First-principles data

Sn-doped CaTiO3 perovskite (5 Sn replacing Ti per 8 f.u.), one quasi-random cell, stress-free by HSE06 on r2SCAN+rVV10 geometries (remark: not checked against measurements) => energy with respect to 0.375 CaTiO3 + 0.625 CaSnO3 in their perovskite phases 39.1 meV per formula unit